Q: What does r²SCAN + a Boltzmann size-effect model give for PtCu$_3$ in Pm-3m ((001) top surface, current along [100], single crystal with fully diffuse surfaces) (remark: not checked against measurements; its bulk resistivity comes from a calculation that missed its lab check)?
A: The thin-film resistivity at 295 K and 5 nm thickness is 9.15 μΩ-cm, the thin-film resistivity at 295 K and 10 nm thickness is 6.49 μΩ-cm and the thin-film resistivity at 295 K and 20 nm thickness is 4.92 μΩ-cm.

Task: estimate the DFT (r2SCAN) result for the W interstitial in Mo$_2$N (dimolybdenum nitride) in I4$_1$/amd (remark: not checked against measurements; the host's order may not be its lowest; the perfect host can distort, which makes this less sure; a lower, rearranged form of the interstitial may be missing; it pushes an atom of Mo off its site).
Answer: solution energy of W relative to bulk W 6.97 eV

Q: What does r²SCAN+rVV10 on rescaled rev-vdW-DF2 geometries give for Mo in place of one Rh atom 2.2 Å below the stepped Rh(211) surface (remark: the same calculation in rev-vdW-DF2 missed its lab check on pure metals; the slab may have a lower magnetic state)?
A: The substitution energy E$_{sub}$ (Mo on the Rh site, elemental solid reference states) is -1.19 eV and the segregation energy relative to the equivalent site 4.5 Å below the surface (negative if this site is favored) is -0.35 eV.

Task: estimate the hybrid DFT (HSE06) result for charge-compensated Nb-doped polar orthorhombic ZrO$_2$ (Pca2_1) with Nb on 12.5% and vacancies on 3.12% of the cation sites (stress-free, one quasi-random Zr27Nb4O64 cell, single domain, axis 1 the long one and 3 along the polarization as counted from fluorite) (remark: not checked against measurements).
Answer: elastic constant C$_{44}$ 75 GPa, elastic constant C$_{55}$ 65 GPa and elastic constant C$_{66}$ 106 GPa

Q: What does RPBE//r²SCAN+rVV10 give for the removal of one surface atom as GaCl3(g) on GaN(0001), with OH on three in four of the top Ga atoms and H2O on the rest, after replacing 8.6 OH per nm² by Cl (1.05 nm² cell) (remark: not checked against measurements; a rebuilt layer, which a real surface needn't reach; an upper bound; the polar slab has an unscreened field; the starting surface has a lower form)?
A: The E$_{rem}$, lowest value among the sites found, any ligands sourced from the surface is 0.76 eV.

Task: estimate the harmonic transition-state theory on r²SCAN+rVV10//rev-vdW-DF2 result for the surface reaction CHCHO_ads → C$_2$H$_2$_ads + O_ads on single-crystal Mo(321) (remark: the same calculation in rev-vdW-DF2 missed its lab check on barriers).
Answer: log10 of the forward rate constant in s⁻¹ at 200 °C 9.6, log10 of the forward rate constant in s⁻¹ at 300 °C 10.2, log10 of the forward rate constant in s⁻¹ at 400 °C 10.6 and log10 of the reverse rate constant in s⁻¹ at 300 °C, per site at unit coverages -7.7

Task: estimate the r²SCAN+rVV10 result for the band of the O-H stretch of OH bonded to Hf (the 2nd highest in wavenumber of 3 such; one mode per cell) at the reacting site before the step Hf-O-H* + ZrCl4 → Hf-O-ZrCl3* + HCl (earlier: HfCl4 binds at O-H and loses Cl as HCl, then H2O replaces the grafted group's Cl with OH, releasing HCl (three times)) on OH-terminated α-cristobalite SiO$_2$(101) with 4.9 single Si-OH groups per nm² (1.6 nm² cell) (remark: not checked against measurements).
Answer: integrated IR absorption intensity per cell, polarised along the surface normal 0.3 km/mol

Q: What does transition-state theory on rev-vdW-DF2//r²SCAN+rVV10 give for Mo(C6H6)2 adsorbed on a full inhibitor layer of acetylacetone (enol) (bound by Hacac → C5H7O2* + ½ H2; 3.4 per nm²), less one molecule per cell, on bare (100) face of TiN (1.78 nm² cell) (remark: not checked against measurements; a structure isn't fully relaxed; its electronic state is in doubt; with estimated vibrations)?
A: The log10 of the first-order rate constant for molecular desorption in s⁻¹ at 150 °C is 12.5.

Task: estimate the RPBE on rescaled r²SCAN geometries result for a free-standing 0.64 nm thick (001) film of TiSi2 in Fddd (with a the shortest axis and c the longest, 3 atomic layers, with 5.1 O atoms/nm² adsorbed in an ordered layer on the top face) (remark: not checked against measurements).
Answer: [E(slab + n O) − E(slab) − (n/2) E(O$_2$)]/n without ZPE -3.30 eV

Q: What does LDA on r²SCAN+rVV10 geometries give for a T-phase (P42/nmc) Hf$_{0.5}$Zr$_{0.5}$O$_2$ (001) film with 8 layers of metal ions and vacuum on both sides (indexed on a 3.6 × 3.6 × 5.2 Å cell, Hf and Zr in alternate planes, in-plane lattice relaxed, with areas as cut, bare) (remark: not checked against measurements; the film left that phase as it relaxed, and what it became depends on the search)?
A: The surface excess energy per unit area relative to the parent crystal, averaged over both sides is 1.196 J m⁻², the ΔE$_{tot}$ w.r.t. the bulk P21/c phase is 323.7 meV per cation and the magnitude of the vacuum potential step across the slab is 0.01 eV.

Q: What does PBE0-D3(BJ)//ωB97X-D3(BJ) give for the gas-phase dissociation 2-C4F8 → CF3CFCF + CF3 (parent molecule: (E)-octafluoro-2-butene) (remark: not checked against measurements)?
A: The ΔE$_{diss}$(0 K) is 4.22 eV.

Task: estimate the hybrid DFT (HSE06) result for a Cl dopant on a C site in 4H-silicon carbide in P6$_3$mc (4H polytype, charge 0, spin 1/2, on the hexagonal site of C, about Cs symmetry, nucleus: C with 4 Si at 1.88 to 1.89 Å, 4.38 Å from the atom with the most spin).
Answer: smallest-magnitude principal component of the carbon-13 HFC tensor 20.3 MHz, A(¹³C) principal value (second largest in magnitude) 20.4 MHz, ¹³C hyperfine tensor eigenvalue with the largest absolute value 25.1 MHz and core-polarization correction to the ¹³C Fermi-contact hyperfine coupling -1.18 MHz

Task: estimate the r²SCAN-D4//ωB97X-D3(BJ) result for the product complex of the gas-phase ligand exchange Cu(iPr-amd) + AlH3 → CuH + AlH2(iPr-amd) (singlet; iPr-amd: N,N'-diisopropylacetamidinate) (remark: not checked against measurements).
Answer: ΔH_298 with respect to the isolated reactants -303.5 kJ/mol

Q: What does ωB97M-V//ωB97X-D3(BJ) give for gaseous Y(EtCp)2⁻ (anion of: bis(ethylcyclopentadienyl)yttrium) (remark: spin-contaminated)?
A: The ground-state spin multiplicity (2S + 1) is 1.

Q: What does ωB97X-D3(BJ) give for the gas-phase reaction Ru(C2H5)Cp(CO) + cyclo[NHSiH2NHSiH2] → RuH(cyclo[NSiH2NHSiH2])(C2H5)Cp(CO) (second reactant: a molecular model of a silazane ring of two Si; surface modeled: silicon nitride) (remark: a species has a lower, rearranged form)?
A: The r_H–N (broken bond, product geometry) is 3.30 Å, the product Mayer bond order for the broken hydrogen–nitrogen bond is 0.00, the Ru-H distance in the product (new bond) is 1.56 Å, the Mayer bond order (MBO) of the newly formed Ru–H bond in the product is 0.75, the Ru-N distance in the product (new bond) is 2.05 Å and the Mayer bond order (MBO) of the newly formed Ru–N bond in the product is 0.64.

Q: What does LDA on r²SCAN+rVV10 geometries give for a free-standing (110) slab of polar orthorhombic (Pca21) HfO$_2$ with 8 cation layers (polar axis c, at +3% biaxial strain, bare) (remark: not checked against measurements)?
A: The surface formation energy (mean of both faces, relative to the equally strained crystal) is 1.71 J m⁻², the excess energy over the strain-free bulk monoclinic polymorph (P21/c) is 685.5 meV per cation, the ΔE$_{bulk}$ of the parent crystal at the same strain vs. the strain-free m-phase (P21/c) is 168.4 meV per cation and the magnitude of the vacuum potential step across the slab is 0.00 eV.